{"compound": "Cs2RbI3Br6", "space_group": "C2/m", "method": "PBEsol+D3(BJ)", "remark": "doubtful: it includes the strain energy of another functional's geometry", "mixing energy relative to CsIBr₂ and RbIBr₂ in the R3̄m structure [meV per atom]": 0.253}